Relaxed structures from a DFT study of these cases:
- a Si dangling bond (backed by two Si and one O) with added O near the interface of SiO2 on Si0.75Ge0.25(001) strained to Si
- a Si dangling bond (backed by two Si and one O) near the interface of SiO2 on Si0.75Ge0.25(001) strained to Si

They can include metastable forms and reference structures, such as a clean host or a free molecule. Learned potentials proposed many of the starting structures, and made any amorphous part.

A periodic cell (Ge20H5O70Si113, charge -1), relaxed in r2SCAN:
208
Lattice="10.8886 0 0 0 10.8886 0 0.5327 0.1803 30.2467" pbc="T T T"
O 2.791 8.237 0.158
O 8.284 2.722 0.267
O 2.387 3.042 0.401
Si 3.984 3.731 0.465
Si 1.675 7.096 0.639
Si 3.936 9.354 0.596
Si 7.177 1.575 0.725
Si 7.53 7.493 0.72
Si 1.566 1.671 0.77
Si 9.41 3.788 0.836
Si 9.29 9.231 0.825
Si 2.865 5.432 1.859
Si 8.305 5.577 1.929
Si 5.605 8.251 1.909
Si 2.851 0.085 1.965
Si 5.549 2.762 1.975
Si 0.13 8.201 2.038
Si 8.267 0.024 2.105
Si 10.924 2.683 2.21
Si 4.201 6.833 3.239
Si 1.486 4.167 3.34
Si 6.909 4.176 3.299
Si 1.484 9.612 3.35
Si 4.226 1.401 3.365
Si 9.679 6.815 3.396
Si 6.849 9.584 3.409
Si 9.595 1.334 3.516
Si 2.855 2.797 4.697
Si 8.261 2.82 4.73
Ge 5.515 5.486 4.716
Si 2.89 8.231 4.653
Si 8.284 8.213 4.713
Ge 5.512 0.036 4.822
Ge 0.119 5.445 4.801
Ge 0.107 10.866 4.835
Ge 1.508 1.434 6.148
Si 4.179 4.112 6.139
Ge 1.534 6.889 6.124
Ge 6.928 6.859 6.139
Ge 6.933 1.454 6.169
Si 9.618 4.089 6.175
Si 4.151 9.528 6.169
Si 9.603 9.51 6.185
Si 5.536 2.793 7.54
Si 10.987 2.753 7.549
Si 2.859 5.481 7.53
Si 8.282 5.461 7.529
Si 5.535 8.209 7.538
Si 11 8.193 7.532
Si 2.83 10.911 7.537
Si 8.288 10.923 7.541
Si 4.176 1.417 8.87
Si 9.63 1.395 8.923
Si 1.496 4.101 8.88
Si 6.932 4.11 8.905
Si 4.192 6.85 8.916
Si 9.643 6.822 8.877
Si 1.468 9.548 8.895
Si 6.91 9.564 8.889
Si 8.288 8.191 10.219
Si 2.866 2.771 10.265
Si 8.286 2.77 10.294
Ge 10.992 5.43 10.268
Ge 5.556 5.459 10.301
Si 2.839 8.225 10.278
Ge 5.514 10.936 10.266
Ge 10.984 10.886 10.307
Ge 1.526 1.398 11.683
Ge 6.881 1.435 11.707
Si 4.202 4.088 11.702
Si 9.646 4.086 11.704
Ge 1.503 6.813 11.676
Ge 6.968 6.855 11.696
Si 9.586 9.493 11.654
Si 4.157 9.592 11.683
Si 10.927 8.12 13.015
Si 5.547 8.258 12.997
Si 8.215 10.843 12.996
Si 11.027 2.739 13.052
Si 2.896 5.451 13.076
Si 8.325 5.451 13.097
Si 2.849 10.926 13.137
Si 5.522 2.797 13.167
Si 9.602 1.304 14.261
Si 1.409 9.451 14.32
Si 1.539 4.073 14.418
Si 4.258 6.907 14.371
Si 6.87 9.543 14.435
Si 6.969 4.148 14.504
Si 9.64 6.81 14.506
Si 4.173 1.433 14.571
Si 10.888 10.763 15.601
Si 8.364 2.663 15.71
Si 2.793 8.174 15.703
Ge 11.074 5.417 15.836
Ge 5.758 5.753 15.837
Si 8.263 8.229 15.807
Ge 5.566 10.926 15.916
Si 3.006 2.984 15.952
O 1.063 0.885 16.336
Si 10.066 3.615 17.004
Si 4.195 4.618 17.074
Si 1.803 6.589 17.125
Si 3.951 9.612 17.108
Si 9.407 9.761 17.106
Si 7.289 1.169 17.158
Si 0.804 2.006 17.478
O 2.307 2.637 17.459
Ge 6.937 7.18 17.497
O 3.019 5.622 17.653
O 8.361 10.915 17.661
H 3.027 10.532 17.829
O 5.009 3.991 18.337
H 9.627 3.982 18.363
O 1.102 7.234 18.446
O 9.983 8.976 18.433
O 6.793 2.019 18.461
Si 5.344 8.56 18.612
O 0.337 1.212 18.812
Si 6.298 3.416 19.112
O 7.527 4.483 19.171
O 9.588 6.418 19.179
Si 10.624 7.678 19.178
Si 8.005 6.035 19.382
O 5.932 9.854 19.46
O 4.784 7.515 19.758
Si 10.902 1.222 20.394
O 5.792 3.117 20.599
O 9.303 1.154 20.715
O 11.029 8.125 20.679
O 4.614 0.784 21.003
O 0.625 2.593 20.96
O 7.76 6.354 20.969
Si 5.614 10.409 20.956
O 0.666 10.76 21.028
O 3.214 2.955 21.26
Si 4.576 7.651 21.365
Si 4.68 2.339 21.466
O 7.002 10.908 21.589
O 1.548 4.967 21.66
O 3.051 7.233 21.693
Si 10.888 9.412 21.65
Si 8.565 0.235 21.845
Si 1.748 3.348 21.837
O 4.914 9.189 21.773
O 9.298 9.678 21.848
O 5.538 6.666 22.201
Si 7.033 6.09 22.404
Si 2.349 6.058 22.555
O 7.016 4.512 22.793
O 5.208 2.51 22.987
O 0.694 9.125 23.069
O 8.747 0.931 23.278
O 1.505 2.833 23.344
O 3.485 5.185 23.303
O 7.718 6.9 23.624
O 1.452 6.714 23.712
Si 6.229 3.488 23.791
H 1.952 3.249 24.09
Si 0.664 8.016 24.247
O 10.066 7.509 24.523
O 7.222 2.553 24.645
Si 8.124 1.212 24.74
O 5.388 4.4 24.821
Si 3.954 5.123 24.845
Si 8.583 7.135 24.976
O 7.241 10.813 25.21
O 4.071 6.612 25.441
O 2.807 4.232 25.569
O 1.287 8.635 25.587
O 9.382 1.499 25.703
O 8.579 5.782 25.87
O 8.052 8.378 25.86
O 5.52 8.794 25.939
H 2.936 10.521 25.905
Si 6.958 9.526 26.171
O 0.793 2.761 26.389
Si 4.591 7.626 26.6
Si 2.226 9.461 26.629
Si 10.19 2.287 26.857
Si 2.104 3.579 26.88
O 9.331 3.605 27.247
O 3.303 8.386 27.232
Si 8.896 5.167 27.343
O 5.383 4.005 27.432
O 3.189 2.581 27.545
O 5.485 1.228 27.604
O 5.409 6.711 27.658
O 7.041 10.03 27.708
O 1.317 10.135 27.784
O 1.668 4.791 27.851
Si 4.748 2.619 28.029
O 10.16 6.006 27.966
O 10.384 1.226 28.056
O 7.549 5.282 28.244
Si 5.913 5.291 28.299
Si 6.202 0.178 28.643
Si 0.585 5.518 28.817
Si 11.343 11.048 28.815
H 7.737 7.413 29.543
O 5.095 10.22 29.483
O 7.236 0.933 29.629
O 4.973 2.669 29.606
O 1.354 6.728 29.565
O 1.459 1.025 29.745
O 10.394 10.041 29.652
O 10.898 4.413 29.835
O 5.271 5.154 29.777

A periodic cell (Ge20H5O70Si113, net moment 1 μB), relaxed in r2SCAN:
208
Lattice="10.8886 0 0 0 10.8886 0 0.5327 0.1803 30.2467" pbc="T T T"
O 2.805 8.232 0.148
O 8.289 2.729 0.258
O 2.406 3.076 0.389
Si 4.009 3.652 0.386
Si 1.687 7.096 0.601
Si 3.949 9.359 0.577
Si 7.185 1.581 0.689
Si 7.534 7.5 0.695
Si 1.571 1.693 0.752
Si 9.418 3.799 0.823
Si 9.303 9.238 0.799
Si 2.856 0.096 1.939
Si 2.85 5.462 1.922
Si 8.311 5.589 1.91
Si 5.614 8.258 1.896
Si 5.56 2.77 1.997
Si 0.14 8.202 2.042
Si 8.273 0.027 2.104
Si 0.041 2.695 2.199
Si 4.224 6.852 3.248
Si 6.921 4.202 3.291
Si 1.498 9.621 3.333
Si 4.217 1.403 3.358
Si 1.481 4.162 3.357
Si 9.681 6.818 3.388
Si 6.855 9.587 3.401
Si 9.603 1.344 3.503
Si 2.857 2.796 4.712
Si 8.267 2.826 4.729
Ge 5.528 5.497 4.729
Si 2.891 8.246 4.664
Si 8.289 8.218 4.715
Ge 5.524 0.044 4.817
Ge 0.119 5.463 4.811
Ge 0.112 10.868 4.827
Si 4.185 4.119 6.14
Ge 1.541 6.898 6.128
Ge 6.938 6.868 6.148
Ge 1.506 1.432 6.152
Ge 6.938 1.462 6.166
Si 9.622 4.095 6.177
Si 4.161 9.542 6.171
Si 9.61 9.516 6.18
Si 5.543 2.8 7.544
Si 2.865 5.487 7.535
Si 8.289 5.466 7.536
Si 5.542 8.219 7.543
Si 11.004 8.202 7.539
Si 2.835 10.917 7.544
Si 8.294 10.928 7.541
Si 10.989 2.757 7.553
Si 4.182 1.423 8.872
Si 9.633 1.399 8.925
Si 1.5 4.105 8.88
Si 6.938 4.116 8.909
Si 9.65 6.828 8.881
Si 4.199 6.857 8.918
Si 1.475 9.553 8.9
Si 6.917 9.571 8.891
Si 8.293 8.196 10.223
Si 2.871 2.776 10.268
Si 8.291 2.774 10.299
Ge 10.999 5.435 10.272
Ge 5.562 5.465 10.305
Si 2.845 8.229 10.283
Ge 5.521 10.943 10.268
Ge 10.989 10.891 10.311
Ge 1.531 1.403 11.685
Ge 6.887 1.44 11.71
Si 4.207 4.093 11.704
Si 9.652 4.09 11.705
Ge 1.509 6.817 11.679
Ge 6.974 6.86 11.699
Si 9.592 9.498 11.657
Si 4.164 9.597 11.684
Si 10.932 8.123 13.017
Si 5.553 8.263 13
Si 8.219 10.848 12.997
Si 11.032 2.744 13.055
Si 2.901 5.455 13.079
Si 8.331 5.454 13.1
Si 2.855 10.93 13.138
Si 5.528 2.802 13.169
Si 9.606 1.309 14.261
Si 1.416 9.455 14.319
Si 1.545 4.077 14.42
Si 4.264 6.911 14.372
Si 6.877 9.547 14.437
Si 6.974 4.153 14.506
Si 9.646 6.814 14.508
Si 4.178 1.437 14.571
Si 10.894 10.768 15.6
Si 8.37 2.667 15.712
Si 2.799 8.178 15.703
Ge 11.079 5.419 15.838
Ge 5.764 5.759 15.837
Si 8.272 8.234 15.806
Ge 5.572 10.93 15.915
Si 3.012 2.988 15.954
O 1.07 0.897 16.323
Si 10.072 3.617 17.007
Si 4.2 4.622 17.075
Si 1.809 6.594 17.126
Si 3.954 9.618 17.106
Si 9.416 9.766 17.108
Si 7.294 1.173 17.158
Si 0.811 2.005 17.478
O 2.313 2.64 17.458
Ge 6.946 7.184 17.494
O 3.026 5.628 17.649
O 8.367 10.918 17.656
H 3.03 10.54 17.823
O 5.016 3.995 18.333
H 9.632 3.987 18.364
O 1.108 7.24 18.445
O 9.989 8.979 18.432
O 6.797 2.021 18.458
Si 5.353 8.566 18.606
O 0.342 1.198 18.802
Si 6.303 3.418 19.111
O 7.533 4.484 19.165
O 9.595 6.42 19.173
Si 10.63 7.681 19.178
Si 8.013 6.035 19.377
O 5.935 9.863 19.452
O 4.798 7.516 19.749
Si 10.902 1.22 20.385
O 5.795 3.119 20.596
O 9.302 1.155 20.702
O 11.031 8.126 20.68
O 0.622 2.598 20.939
Si 5.612 10.416 20.947
O 4.607 0.789 20.993
O 7.765 6.356 20.962
O 0.662 10.762 21.033
O 3.211 2.964 21.245
Si 4.583 7.655 21.355
Si 4.674 2.343 21.456
O 1.544 4.974 21.644
Si 10.88 9.414 21.648
O 6.997 10.921 21.583
O 3.057 7.235 21.674
Si 8.562 0.239 21.831
Si 1.743 3.353 21.816
O 4.917 9.193 21.763
O 9.289 9.679 21.836
O 5.543 6.672 22.198
Si 7.036 6.09 22.394
Si 2.353 6.061 22.533
O 7.016 4.511 22.785
O 5.197 2.515 22.98
O 0.672 9.125 23.075
O 8.748 0.933 23.267
O 1.496 2.84 23.325
O 3.488 5.183 23.281
O 7.725 6.893 23.619
O 1.472 6.72 23.703
Si 6.225 3.488 23.777
H 1.956 3.254 24.062
Si 0.666 8.006 24.242
O 10.083 7.464 24.535
O 7.214 2.55 24.638
Si 8.119 1.211 24.722
O 5.39 4.403 24.814
Si 3.956 5.126 24.819
Si 8.588 7.122 24.968
O 7.242 10.81 25.202
O 4.071 6.612 25.427
O 2.812 4.235 25.554
O 1.282 8.63 25.587
O 9.371 1.5 25.697
O 8.072 8.377 25.847
O 8.554 5.778 25.882
O 5.536 8.781 25.943
H 2.944 10.515 25.88
Si 6.974 9.518 26.154
O 0.787 2.764 26.371
Si 4.591 7.62 26.585
Si 2.233 9.46 26.609
Si 10.184 2.289 26.84
Si 2.102 3.577 26.85
O 3.31 8.387 27.223
O 9.327 3.603 27.255
Si 8.882 5.16 27.345
O 5.397 3.971 27.418
O 3.185 2.571 27.521
O 5.489 1.195 27.562
O 5.389 6.69 27.655
O 7.068 10.016 27.699
O 1.669 4.783 27.836
O 1.343 10.148 27.778
O 10.389 1.232 28.045
Si 4.748 2.581 27.977
O 10.147 6 27.976
Si 5.9 5.271 28.273
O 7.535 5.267 28.261
Si 6.217 11.053 28.612
Si 11.362 0.175 28.791
Si 0.587 5.51 28.795
O 1.368 6.72 29.546
H 7.734 7.418 29.52
O 5.113 10.215 29.467
O 7.237 0.944 29.603
O 4.971 2.597 29.568
O 10.422 10.057 29.647
O 1.47 1.057 29.724
O 5.216 5.111 29.749
O 10.921 4.411 29.834

A periodic cell (Ge20H5O70Si113, charge +1), relaxed in r2SCAN:
208
Lattice="10.8886 0 0 0 10.8886 0 0.5327 0.1803 30.2467" pbc="T T T"
O 2.798 8.252 0.125
O 8.288 2.738 0.254
Si 4.086 3.481 0.298
O 2.465 3.115 0.447
Si 1.67 7.13 0.554
Si 3.951 9.375 0.551
Si 7.195 1.578 0.662
Si 7.534 7.515 0.674
Si 1.584 1.722 0.758
Si 9.415 3.812 0.816
Si 9.314 9.255 0.787
Si 2.857 0.105 1.926
Si 8.308 5.606 1.894
Si 5.612 8.277 1.879
Si 5.562 2.77 2.011
Si 2.734 5.595 2.032
Si 8.274 0.034 2.105
Si 0.138 8.213 2.056
Si 10.923 2.713 2.196
Si 6.92 4.229 3.281
Si 4.235 6.89 3.264
Si 1.502 9.637 3.33
Si 4.205 1.406 3.359
Si 1.453 4.169 3.383
Si 9.672 6.826 3.387
Si 6.85 9.597 3.397
Si 9.601 1.357 3.499
Si 2.855 2.804 4.724
Si 8.26 2.843 4.726
Ge 5.526 5.508 4.739
Si 8.282 8.229 4.718
Si 2.876 8.275 4.692
Ge 5.523 0.056 4.819
Ge 0.098 5.492 4.84
Ge 0.109 10.879 4.828
Si 4.181 4.131 6.145
Ge 1.538 6.912 6.144
Ge 1.498 1.441 6.158
Ge 6.935 1.475 6.166
Si 9.61 4.102 6.188
Ge 6.936 6.881 6.155
Si 9.609 9.525 6.18
Si 4.165 9.562 6.184
Si 8.292 0.05 7.545
Si 2.863 5.497 7.548
Si 8.282 5.479 7.549
Si 2.83 0.044 7.557
Si 5.543 2.811 7.552
Si 10.982 2.766 7.563
Si 5.54 8.231 7.555
Si 10.997 8.217 7.555
Si 4.181 1.436 8.88
Si 9.63 1.405 8.933
Si 1.497 4.113 8.888
Si 6.934 4.125 8.919
Si 9.647 6.837 8.892
Si 4.197 6.867 8.928
Si 1.474 9.566 8.91
Si 6.919 9.582 8.898
Si 8.29 8.206 10.236
Ge 5.521 0.066 10.278
Si 2.868 2.786 10.281
Si 8.288 2.782 10.309
Ge 10.998 5.444 10.284
Ge 5.559 5.474 10.318
Si 2.843 8.238 10.295
Ge 10.986 10.902 10.324
Ge 1.53 1.412 11.695
Ge 6.885 1.449 11.72
Si 4.205 4.101 11.714
Si 9.651 4.098 11.714
Ge 1.509 6.825 11.689
Ge 6.972 6.867 11.71
Si 9.591 9.505 11.668
Si 4.164 9.606 11.692
Si 10.932 8.13 13.028
Si 5.552 8.272 13.011
Si 8.218 10.856 13.008
Si 11.03 2.752 13.067
Si 2.899 5.462 13.092
Si 8.33 5.461 13.111
Si 2.854 10.938 13.149
Si 5.527 2.81 13.181
Si 9.604 1.317 14.272
Si 1.416 9.461 14.327
Si 1.543 4.084 14.431
Si 4.262 6.919 14.382
Si 6.877 9.554 14.446
Si 6.974 4.159 14.517
Si 9.648 6.818 14.518
Si 4.178 1.443 14.58
Si 10.895 10.774 15.61
Si 8.37 2.674 15.724
Si 2.797 8.185 15.712
Ge 5.764 5.767 15.845
Si 8.275 8.24 15.813
Ge 11.078 5.423 15.852
Ge 5.57 10.935 15.924
Si 3.011 2.993 15.965
O 1.072 0.907 16.322
Si 10.074 3.619 17.022
Si 4.2 4.629 17.083
Si 1.808 6.601 17.138
Si 3.954 9.623 17.114
Si 9.418 9.771 17.12
Si 7.293 1.176 17.167
Si 0.814 2.004 17.49
O 2.314 2.643 17.466
Ge 6.952 7.188 17.498
O 3.026 5.635 17.655
O 8.366 10.922 17.661
H 3.03 10.547 17.829
O 5.018 3.999 18.335
H 9.635 3.991 18.378
O 9.989 8.982 18.44
O 6.793 2.023 18.465
O 1.109 7.248 18.455
Si 5.36 8.571 18.608
O 0.345 1.186 18.806
Si 6.303 3.422 19.116
O 7.535 4.485 19.161
O 9.596 6.423 19.176
Si 10.63 7.685 19.189
Si 8.016 6.033 19.382
O 5.938 9.873 19.448
O 4.817 7.516 19.748
Si 10.897 1.22 20.39
O 5.793 3.127 20.601
O 9.296 1.159 20.699
O 11.028 8.128 20.692
O 0.615 2.604 20.929
Si 5.604 10.428 20.941
O 4.594 0.797 20.977
O 7.765 6.347 20.966
O 0.651 10.765 21.053
O 3.204 2.978 21.23
Si 4.663 2.349 21.447
Si 4.589 7.662 21.352
O 1.534 4.983 21.646
O 6.983 10.941 21.582
O 3.062 7.237 21.656
Si 10.862 9.415 21.659
Si 8.551 0.243 21.823
Si 1.736 3.36 21.805
O 4.911 9.203 21.756
O 9.268 9.678 21.825
O 5.548 6.688 22.207
Si 7.034 6.086 22.396
Si 2.359 6.068 22.52
O 7.002 4.51 22.794
O 5.179 2.511 22.976
O 0.628 9.121 23.099
O 8.745 0.928 23.265
O 1.495 2.84 23.314
O 3.5 5.187 23.261
O 7.737 6.882 23.62
O 1.509 6.737 23.708
Si 6.211 3.477 23.774
H 1.953 3.266 24.044
Si 0.665 7.995 24.254
O 7.194 2.532 24.637
O 10.108 7.391 24.563
Si 8.105 1.197 24.715
O 5.375 4.381 24.824
Si 3.954 5.128 24.8
Si 8.597 7.096 24.97
O 7.239 10.788 25.199
O 4.084 6.608 25.422
O 2.793 4.258 25.536
O 1.267 8.631 25.605
O 9.351 1.487 25.703
O 8.103 8.365 25.841
O 8.517 5.759 25.897
H 2.963 10.495 25.864
O 5.562 8.748 25.984
Si 7 9.495 26.153
O 0.765 2.773 26.344
Si 4.591 7.597 26.596
Si 2.244 9.454 26.604
Si 10.172 2.283 26.827
Si 2.088 3.571 26.814
O 3.311 8.373 27.226
O 9.31 3.585 27.271
O 3.179 2.539 27.447
O 5.415 3.913 27.416
Si 8.862 5.141 27.351
O 5.507 1.137 27.482
O 5.345 6.64 27.686
O 7.114 9.995 27.703
O 1.674 4.755 27.842
O 1.386 10.168 27.79
Si 4.74 2.509 27.886
O 10.405 1.237 28.04
O 10.134 5.979 27.978
Si 5.886 5.224 28.267
O 7.518 5.243 28.284
Si 6.238 11.037 28.576
Si 0.51 0.203 28.783
Si 0.585 5.498 28.777
O 5.13 10.214 29.445
O 4.928 2.442 29.492
O 1.364 6.725 29.518
H 7.726 7.428 29.503
O 7.238 0.961 29.572
O 1.498 1.118 29.709
O 5.186 5.006 29.747
O 10.473 10.088 29.666
O 10.94 4.417 29.847

A periodic cell (Ge20H5O70Si113, charge -1), relaxed in r2SCAN:
208
Lattice="10.8886 0 0 0 10.8886 0 0.5327 0.1803 30.2467" pbc="T T T"
Si 3.818 3.882 0.06
O 2.808 8.184 0.156
O 8.396 2.598 0.27
O 2.582 2.668 0.396
Si 1.675 7.068 0.634
Si 3.953 9.279 0.631
Si 7.574 7.401 0.725
Si 7.369 1.405 0.788
Si 1.585 1.474 0.808
Si 9.484 3.71 0.823
Si 9.334 9.129 0.801
O 5.109 3.323 0.894
Si 2.827 5.347 1.751
Si 8.352 5.476 1.932
Si 5.646 8.162 1.898
Si 0.162 8.143 2.045
Si 2.86 10.83 2.045
Si 5.805 2.518 2.104
Si 0.092 2.593 2.201
Si 8.396 10.757 2.161
Si 4.236 6.699 3.173
Si 1.535 4.079 3.313
Si 4.251 1.297 3.391
Si 7.027 4.077 3.377
Si 9.714 6.737 3.39
Si 1.513 9.487 3.414
Si 6.884 9.489 3.416
Si 9.675 1.251 3.543
Si 2.902 2.731 4.698
Ge 5.557 5.397 4.702
Si 2.941 8.091 4.651
Si 8.321 8.129 4.722
Si 8.352 2.719 4.79
Ge 0.174 5.367 4.783
Ge 5.562 10.836 4.838
Ge 0.165 10.786 4.876
Si 4.223 4.041 6.145
Ge 1.575 6.795 6.139
Ge 6.958 6.781 6.14
Ge 1.562 1.372 6.164
Ge 6.976 1.37 6.192
Si 9.694 4.021 6.198
Si 4.191 9.43 6.163
Si 9.635 9.435 6.199
Si 5.579 2.724 7.548
Si 2.902 5.404 7.545
Si 8.325 5.391 7.528
Si 0.152 8.121 7.537
Si 5.578 8.137 7.547
Si 2.881 10.834 7.535
Si 0.159 2.688 7.574
Si 8.328 10.847 7.563
Si 4.215 1.35 8.873
Si 9.669 1.336 8.933
Si 1.543 4.037 8.905
Si 6.972 4.051 8.909
Si 4.228 6.789 8.925
Si 9.677 6.761 8.882
Si 1.505 9.488 8.896
Si 6.943 9.498 8.904
Si 8.325 8.133 10.228
Si 2.912 2.708 10.278
Si 8.325 2.718 10.301
Ge 5.597 5.405 10.306
Ge 11.029 5.377 10.276
Si 2.875 8.172 10.283
Ge 11.026 10.832 10.312
Ge 5.551 10.882 10.275
Ge 1.558 1.352 11.693
Ge 6.91 1.394 11.71
Si 4.238 4.044 11.707
Si 9.677 4.044 11.713
Ge 1.531 6.771 11.682
Ge 6.997 6.811 11.707
Si 9.618 9.449 11.656
Si 4.185 9.548 11.69
Si 10.957 8.084 13.02
Si 5.575 8.222 13.006
Si 8.243 10.805 12.992
Si 11.061 2.704 13.059
Si 2.928 5.413 13.079
Si 8.356 5.415 13.108
Si 2.881 10.887 13.148
Si 5.558 2.765 13.173
Si 9.622 1.276 14.253
Si 1.434 9.418 14.326
Si 1.567 4.049 14.426
Si 4.279 6.878 14.38
Si 6.895 9.519 14.438
Si 6.992 4.127 14.514
Si 9.662 6.789 14.513
Si 4.2 1.413 14.572
Si 10.912 10.747 15.59
Si 8.394 2.643 15.704
Si 2.816 8.149 15.715
Ge 11.105 5.407 15.84
Si 8.288 8.216 15.814
Ge 5.783 5.742 15.851
Ge 5.599 10.917 15.914
Si 3.038 2.967 15.959
O 1.086 0.894 16.293
Si 10.087 3.611 16.997
Si 4.218 4.607 17.087
Si 3.966 9.618 17.092
Si 9.434 9.758 17.102
Si 7.318 1.167 17.162
Si 1.822 6.577 17.152
Si 0.823 1.999 17.45
O 2.331 2.615 17.461
Ge 6.946 7.193 17.51
O 3.038 5.604 17.67
O 8.384 10.905 17.662
H 3.033 10.545 17.792
O 5.039 3.988 18.348
H 9.638 3.974 18.354
O 10.01 8.974 18.425
O 6.838 2.035 18.459
O 1.116 7.218 18.475
Si 5.349 8.593 18.614
O 11.212 1.182 18.757
Si 6.336 3.426 19.12
O 7.553 4.506 19.193
O 9.596 6.434 19.215
Si 10.639 7.688 19.196
Si 8.008 6.065 19.404
O 5.931 9.896 19.455
O 4.762 7.565 19.758
Si 10.905 1.264 20.341
O 5.835 3.123 20.605
O 9.309 1.22 20.682
O 11.02 8.177 20.69
O 0.651 2.651 20.837
Si 5.614 10.463 20.948
O 4.601 0.83 20.997
O 7.728 6.421 20.977
O 0.672 10.819 21.004
O 3.229 3.031 21.198
Si 4.54 7.718 21.363
Si 4.677 2.387 21.451
O 1.535 5.04 21.53
Si 10.887 9.484 21.64
O 7.003 10.975 21.568
Si 1.747 3.424 21.734
O 3.001 7.34 21.678
Si 8.564 0.327 21.828
O 4.913 9.247 21.769
O 9.302 9.772 21.856
O 5.487 6.719 22.197
Si 6.99 6.168 22.411
Si 2.269 6.135 22.477
O 6.98 4.589 22.788
O 5.17 2.576 22.98
O 0.701 9.213 23.057
O 8.73 1.075 23.241
O 1.466 2.923 23.239
O 3.401 5.272 23.238
O 1.287 6.738 23.599
O 7.646 6.991 23.639
Si 6.173 3.577 23.781
H 1.894 3.346 23.993
Si 0.602 8.073 24.201
O 9.97 7.704 24.503
O 7.182 2.665 24.644
Si 8.08 1.32 24.7
O 5.304 4.504 24.77
Si 3.866 5.22 24.781
Si 8.511 7.268 24.988
O 7.179 10.914 25.094
O 3.965 6.72 25.362
O 2.697 4.337 25.478
O 1.288 8.607 25.542
O 9.301 1.548 25.725
O 5.41 8.953 25.744
H 2.797 10.613 25.842
O 8.596 5.903 25.864
O 7.931 8.492 25.882
Si 6.831 9.672 26.084
O 0.699 2.842 26.322
Si 4.546 7.767 26.461
Si 2.158 9.514 26.573
Si 2.006 3.677 26.79
Si 10.129 2.347 26.859
O 9.279 3.677 27.248
O 3.294 8.507 27.182
Si 8.858 5.248 27.331
O 5.319 4.198 27.372
O 3.09 2.704 27.465
O 5.492 6.917 27.451
O 6.793 10.278 27.587
O 1.204 10.13 27.721
O 1.587 4.894 27.765
O 10.097 6.064 28.026
O 10.379 1.288 28.061
O 5.312 1.566 28.095
Si 4.525 3.012 28.221
O 7.504 5.392 28.197
Si 5.873 5.51 28.188
Si 6.094 0.305 28.739
Si 0.545 5.554 28.808
Si 11.272 11.026 28.793
H 7.788 7.347 29.546
O 5.179 5.498 29.639
O 1.326 6.747 29.567
O 10.304 10.01 29.61
O 5.069 10.23 29.554
O 7.256 0.86 29.718
O 1.422 0.877 29.785
O 10.944 4.393 29.82
